First-principles data

Crystal & Space group & Case & Theory & Remark & Result \\
\hline
polar orthorhombic (Pca21) Hf$_{0.5}$Zr$_{0.5}$O$_2$ with V on 12.5% of the cation sites and N on 6.25% of the anion sites & - & unstressed, disorder represented by a single Hf$_{14}$Zr$_{14}$V$_4$O$_{60}$N$_4$ quasirandom cell & r2SCAN & not checked against measurements & theoretical bandgap (counting any defect levels) 2.41 eV \\
corundum (Al$_2$O$_3$) & - & ($\mathrm{C_{Al}}$ + $\mathrm{F_{O}}$) complex, charge +2, atom: O with 1 C at 1.31 Å and 1 Al at 2.03 Å, 1.3 Å from the defect & r2SCAN ΔSCF & such values missed their lab check & O 1s core-level shift (CLS) referenced to the ideal bulk crystal 3.23 eV; initial-state contribution to the O 1s core-level shift relative to the perfect crystal 3.33 eV; final-state term of the O 1s CLS (referenced to the defect-free bulk) -0.10 eV \\
a free-standing (0001) film of 5 cation layers cut from wurtzite (P63mc) GaN & - & bare & PBEsol on r2SCAN+rVV10 geometries & not checked against measurements; unsure, as the film's gap is nearly or fully closed in r2SCAN+rVV10; includes the effect of the field from its faces' net charge; it may have no barrier to the lower form; only metastable & slab energy in excess of the bulk crystal divided by the total area of both surfaces 3.031 J m-2; energy difference ΔE relative to the bulk P63mc wurtzite polymorph 664.7 meV per cation \\
atomic Cl adsorbed on zinc-blende ZnS(110), with one H2S for each top Zn, a third of them split into SH and H & - & coverage 0.82 per nm², reacted: on 1 Zn, H2S came loose from the slab, and in the surface 1 S-Zn bond opened & HSE06-D3//r2SCAN+rVV10 & not checked against measurements; the surface is metastable, as it has a lower form; other products may be lower & reactive chemisorption energy, gas-phase reference (negative = exothermic) -1.69 eV \\
bare Cu(111) & - & pentakis(dimethylamido)tantalum adsorbed on a full inhibitor layer of acetic acid (bound by AcOH → C2H3O2* + ½ H2; 6.7 per nm²), 1.48 nm² cell & r2SCAN+rVV10 & - & d$_{min}$(H_molecule–H_inhibitor) 2.29 Å; h(Ta) of the precursor above the uppermost heavy atom of the unperturbed layer 4.5 Å; adsorbate net charge from Bader analysis 0.00 e \\
the reaction SiH2I* → SiH2* + I* on Mo/Si-terminated tetragonal MoSi2(110) & - & - & harmonic transition-state theory on r2SCAN+rVV10//rev-vdW-DF2 & the same calculation in rev-vdW-DF2 missed its lab check on barriers & lg(k$_{fwd}$/s⁻¹) at 200 °C 9.7; lg(k$_{fwd}$/s⁻¹) at 300 °C 10.3; lg(k$_{fwd}$/s⁻¹) at 400 °C 10.7; base-10 logarithm of the per-site reverse rate constant in s⁻¹ at 300 °C and unit coverages 5.8 \\
the gas-phase dissociation CF3C≡CH⁺ → CF3 + C2H⁺ & - & parent molecule: 3,3,3-trifluoropropyne & ωB97M-V//ωB97X-D3(BJ) & not checked against measurements & D(0 K) 5.30 eV \\
an O vacancy holding one H in amorphous In-Zn oxide (In:Zn = 5:1) & - & Fermi level at the conduction band minimum, against ½O2 and ½H2 & HSE06 (relaxed in HSE06) & a learned potential made the glass; not checked against measurements & standard deviation of the defect formation energy across sites (q = +1) 0.31 eV \\
polar orthorhombic (Pca21) ZrO2 with Ce on 6.25% of the cation sites & - & stress-free, one quasi-random Zr30Ce2O64 cell & r2SCAN+rVV10 & - & mean Bader net atomic charge on cerium 2.41 e; mean Bader net atomic charge on zirconium 2.69 e; mean Bader net atomic charge on oxygen -1.34 e \\
In$_4$IrBa & No. 51 & r2SCAN-relaxed structure, b < c < a & HSE06 + Boltzmann transport with a constant mean free path & the same calculation in r2SCAN missed its lab check & effective carrier density derived from the magnitude of the averaged Hall coefficient at 295 K 0.591 ×10²² cm⁻³; μ$_H$/λ at 295 K (mean free path λ in nm) 3.78 cm2/V·s \\
OH/NH-covered β-Si$_3$N$_4$(0001), with 6.0 OH nm⁻² and 6.0 NH nm⁻² & - & reaction O-H* + Ru(EtCp)2 → O-Ru(EtCp)* + EtCpH (Ru(EtCp)2 = bis(ethylcyclopentadienyl)ruthenium) at a full inhibitor layer of (dimethylamino)trimethylsilane (bound by SiMe3(NMe2) + H* → SiC3H9* + C2H7N; 2.0 per nm²), less one molecule per cell,, slab cell with a surface area of 1.50 nm² & optB88-vdW//r2SCAN+rVV10 & not checked against measurements; the slab has a lower form & E(adsorbed products) − E(separated reactants) -0.32 eV; ΔE$_{rxn}$ (separated reactants → separated products) 1.38 eV \\
C diffusion along the coincidence interface of Rh(111) with Al-terminated α-Al2O3(0001) & - & near-coincidence 3:1 cell, rotated through 30°, Al$_2$O$_3$ layer under -2.2% and -2.2% in-plane strain & RPBE & the same calculation in r2SCAN missed its lab check; an idealized interface; the cell's two interfaces act on each other across the thin layer & energy of substitutional C relative to the lowest-energy C configuration there 0.34 eV; relative energy of interstitial C, referenced to the most stable C state there 0.00 eV \\
aqueous reaction H2O + H4O7Si4 (SMILES O[Si]12O[SiH]3O[SiH](O[SiH](O3)O1)O2) → H6O8Si4 (SMILES O[SiH]1O[SiH]2O[SiH](O1)O[Si](O)(O)O2) & - & 1 M in pure H2O, no dissociation, no explicit solvent waters & DLPNO-CCSD(T)/CBS//B3LYP-D4 plus ωB97M-V/SMD solvation & checked against only a few measurements & ΔG of reaction (25 °C) -46.7 kJ mol⁻¹ \\
metathesis reaction InF3 + Al(CH3)2Cl → InClF2 + Al(CH3)2F in the gas phase & - & - & collision theory for hard spheres 5 Å across & not checked against measurements; no saddle was found, and the real rate may be far lower; the pair may be trapped as a complex & upper-bound log₁₀[k$_∞$(100 °C)/(cm³ molec⁻¹ s⁻¹)] -9.5; upper-bound log₁₀[k$_∞$(200 °C)/(cm³ molec⁻¹ s⁻¹)] -9.5; upper-bound log₁₀[k$_∞$(300 °C)/(cm³ molec⁻¹ s⁻¹)] -9.5; upper-bound log₁₀[k$_∞$(400 °C)/(cm³ molec⁻¹ s⁻¹)] -9.4 \\
gas-phase reaction Zr(MeCp)(OiPr)3 → Zr(MeCp)(OiPr)2 + OiPr & - & - & PBE0-D3(BJ) & not checked against measurements & bond dissociation enthalpy at 298 K 434.0 kJ mol⁻¹; ΔS$_{rxn}$ at 298 K and 1 bar 187 J/(mol K) \\
3C-SiC & F-43m & interstitial P, charge +5, no free-carrier scattering, 1e20 defects/cm³ & PBEsol (partly with r2SCAN force constants) + T-matrix and Boltzmann transport & the same calculation in r2SCAN missed its lab check on dopants that give free carriers; the defect's scattering is probably a little low & average rate of phonon scattering by defects at 2 THz from bond-stiffness changes alone 0.98 ns⁻¹; average rate of phonon scattering by defects at 3 THz from bond-stiffness changes alone 9.1 ns⁻¹; average rate of phonon scattering by defects at 4 THz from bond-stiffness changes alone 130 ns⁻¹; average rate of phonon scattering by defects at 6 THz from bond-stiffness changes alone 100 ns⁻¹; average rate of phonon scattering by defects at 8 THz from bond-stiffness changes alone 190 ns⁻¹; average rate of phonon scattering by defects at 12 THz from bond-stiffness changes alone 260 ns⁻¹ \\